According to DFT (PBEsol), rhombohedral ordered Hg0.4Zn0.6S0.8Se0.2 (space group R3m, rhombohedral) has a lowest q = 0 optical phonon frequency ν_opt (minus sign if imaginary) of 22.59 cm^-1. According to SevenNet-0+D3(BJ) (machine-learned potential), InGa2Al2P5 (space group Imm2) has a lowest q = 0 optical phonon frequency ν_opt (minus sign if imaginary) of 55.73 cm^-1. At the MACE-MPA-0 (machine-learned potential) level, monoclinic NiCuSe2S2 (space group P2/m, monoclinic) shows a lowest q = 0 optical phonon frequency ν_opt (minus sign if imaginary) of 52.55 cm^-1. At the MACE-MPA-0 (machine-learned potential) level, tetragonal Mn3Zn2Al (space group P4/mmm, tetragonal) shows a lowest q = 0 optical phonon frequency ν_opt (minus sign if imaginary) of 111.8 cm^-1. According to MACE-MPA-0 (machine-learned potential), rhombohedral CdCuSe2 (space group R3m, rhombohedral) has a lowest q = 0 optical phonon frequency ν_opt (minus sign if imaginary) of 39.24 cm^-1. According to PBE+D3(BJ), TiSnS4 (space group C2/m) has a lowest q = 0 optical phonon frequency ν_opt (minus sign if imaginary) of -91.11 cm^-1. According to DFT-LDA, GeSb2STe3 (space group R3m) has a lowest q = 0 optical phonon frequency ν_opt (minus sign if imaginary) of 39.51 cm^-1. At the DFT (PBE) level, monoclinic magnesium metasilicate (MgSiO3) (space group C2/m, monoclinic) shows a lowest q = 0 optical phonon frequency ν_opt (minus sign if imaginary) of 141.8 cm^-1. At the SevenNet-l3i5 (machine-learned potential) level, rhombohedral KGdOSe (space group R3m, rhombohedral) shows a lowest q = 0 optical phonon frequency ν_opt (minus sign if imaginary) of 81.40 cm^-1. At the PET-OMat-S+D3(BJ) (machine-learned potential) level, trigonal ordered GaTe0.5Se0.5 (space group P3m1, trigonal) shows a lowest q = 0 optical phonon frequency ν_opt (minus sign if imaginary) of 20.00 cm^-1. According to DFT (PBE), BaPd2SbBi (space group Pmm2) has a lowest q = 0 optical phonon frequency ν_opt (minus sign if imaginary) of -29.06 cm^-1. According to DFT (PBE), Al5P2As3 (space group R3m) has a lowest q = 0 optical phonon frequency ν_opt (minus sign if imaginary) of 55.48 cm^-1. According to DFT (PBEsol), VWSi4 (space group Cmmm) has a lowest q = 0 optical phonon frequency ν_opt (minus sign if imaginary) of 177.3 cm^-1. According to PET-MAD-S 1.6+D3(BJ) (machine-learned potential), monoclinic MoSeTe (space group C2/m, monoclinic) has a lowest q = 0 optical phonon frequency ν_opt (minus sign if imaginary) of 19.00 cm^-1. According to MACE-MPA-0 (machine-learned potential), monoclinic Ti5NbN6 (space group C2/m, monoclinic) has a lowest q = 0 optical phonon frequency ν_opt (minus sign if imaginary) of 126.3 cm^-1. At the PET-OMAD-S+D3(BJ) (machine-learned potential) level, trigonal ordered Cd0.5Zn0.5S0.75Te0.25 (space group P3m1, trigonal) shows a lowest q = 0 optical phonon frequency ν_opt (minus sign if imaginary) of 27.62 cm^-1. At the DFT (PBE) level, rhombohedral ordered InP0.5Sb0.5 (space group R-3m, rhombohedral) shows a lowest q = 0 optical phonon frequency ν_opt (minus sign if imaginary) of 68.65 cm^-1. According to PET-MAD-S 1.6 (machine-learned potential), orthorhombic YSc2N3 (space group Immm, orthorhombic) has a lowest q = 0 optical phonon frequency ν_opt (minus sign if imaginary) of 183.2 cm^-1. At the PET-OMat-S (machine-learned potential) level, orthorhombic ordered NiGe0.5Si0.5 (space group Pmn21, orthorhombic) shows a lowest q = 0 optical phonon frequency ν_opt (minus sign if imaginary) of 122.8 cm^-1. According to SevenNet-0 (machine-learned potential), tetragonal ScV4N5 (space group P4/mmm, tetragonal) has a lowest q = 0 optical phonon frequency ν_opt (minus sign if imaginary) of -36.42 cm^-1. At the DFT (PBEsol) level, RhIrO4 (space group Cmmm) shows a lowest q = 0 optical phonon frequency ν_opt (minus sign if imaginary) of 156.0 cm^-1. At the PET-MAD-S 1.6+D3(BJ) (machine-learned potential) level, ZrSn2PtSe8 (space group P2/m) shows a lowest q = 0 optical phonon frequency ν_opt (minus sign if imaginary) of -58.79 cm^-1. At the DFT (PBE) level, trigonal ordered AgGa0.5Al0.5O2 (space group P-3m1, trigonal) shows a lowest q = 0 optical phonon frequency ν_opt (minus sign if imaginary) of 45.51 cm^-1, an average high-frequency dielectric constant of 5.944, a polarization-averaged long-wavelength refractive index of 2.438 and an extraordinary minus ordinary refractive index of -0.085. According to DFT (PBE), orthorhombic ordered Sc0.5In0.5N (space group Pmmn, orthorhombic) has a lowest q = 0 optical phonon frequency ν_opt (minus sign if imaginary) of 109.0 cm^-1. At the SevenNet-l3i5 (machine-learned potential) level, tetragonal K2MgH2F2 (space group I4/mmm, tetragonal) shows a lowest q = 0 optical phonon frequency ν_opt (minus sign if imaginary) of 90.96 cm^-1. At the DFT (PBEsol) level, tetragonal LaSi2NbO8 (space group I-4m2, tetragonal) shows a lowest q = 0 optical phonon frequency ν_opt (minus sign if imaginary) of 81.53 cm^-1, an average high-frequency dielectric constant of 4.614, a polarization-averaged long-wavelength refractive index of 2.148 and an extraordinary minus ordinary refractive index of 0.086. At the DFT (PBEsol) level, rhombohedral ZrSiC2 (space group R3m, rhombohedral) shows a lowest q = 0 optical phonon frequency ν_opt (minus sign if imaginary) of 128.6 cm^-1. At the DFT (PBEsol) level, trigonal AgCuAl3 (space group P3m1, trigonal) shows a lowest q = 0 optical phonon frequency ν_opt (minus sign if imaginary) of 94.65 cm^-1. According to MACE-MPA-0 (machine-learned potential), ZrTiNbN3 (space group Imm2) has a lowest q = 0 optical phonon frequency ν_opt (minus sign if imaginary) of 61.05 cm^-1. According to PET-MAD-S 1.6 (machine-learned potential), BaSrF4 (space group R-3m) has a lowest q = 0 optical phonon frequency ν_opt (minus sign if imaginary) of 81.29 cm^-1. According to DFT (PBEsol), PtNiCu2 (space group C2/m) has a lowest q = 0 optical phonon frequency ν_opt (minus sign if imaginary) of 113.8 cm^-1. At the DFT (PBE) level, HgSnNP (space group P3m1) shows a lowest q = 0 optical phonon frequency ν_opt (minus sign if imaginary) of 41.50 cm^-1.